Crystal; Space group; Case; Method; Surface energy per unit area [J m⁻²]
HfMnIr2; Fm-3m; (110) surface, 4.4 Å film; PBEsol; 2.07